DFT results

The Se_Sn⁰ defect (site 1 of 3) in triclinic Sn3ZrSSe7 (space group P1, #1) (24-atom supercell, elemental reference states) was studied in DFT (LDA) (remark: doubtful: it includes the strain energy of another functional's geometry), where its formation energy E_f equals 1.55 eV.
Within DFT (r2SCAN), the Vac_Ba⁰ defect in monoclinic BaO6Br2 (space group C2/c, #15) (36-atom supercell, elemental reference states) is found to have a formation energy E_f of 12.54 eV.
Within vdW-DF-cx, the Vac_Nb⁰ defect (next to 1 Pd and 7 Ta) in orthorhombic PdNb6Ta5 (space group Immm, #71) (24-atom supercell, elemental reference states) (remark: doubtful: it includes the strain energy of another functional's geometry) is found to have a formation energy E_f of 3.61 eV.
Within DFT (PBEsol), the Vac_Ni⁰ defect (site 3 of 3) in hexagonal Ni7B3 (space group P6_3mc, #186) (40-atom host supercell, B-rich regime) is found to have a formation energy E_f of 1.12 eV.
Within DFT (PBEsol), the Vac_Al⁰ defect (site 3 of 5) in monoclinic Al7InN8 (space group Cm, #8) (32-atom supercell, elemental reference states) (remark: doubtful) is found to have a formation energy E_f of 9.12 eV.
A neutral Sb vacancy (next to 4 Al) in In3Al3As4Sb2 (space group Cm) (36-atom cell, from the pure elements) was studied in DFT (r2SCAN) (remark: doubtful), where its formation energy E_f equals 3.57 eV.
Within vdW-DF-C09, the Ge_Au⁰ defect (4-fold site) in tetragonal Au3MnLa2Ge4 (space group P-4m2, #115) (30-atom supercell, elemental reference states) (remark: doubtful: it includes the strain energy of another functional's geometry) is found to have a formation energy E_f of 1.08 eV.
A neutral Te vacancy in Ni2InTe (space group Pbcm) (32-atom cell, from the pure elements) was studied in optPBE-vdW (remark: doubtful: it includes the strain energy of another functional's geometry), where its formation energy E_f equals 1.88 eV.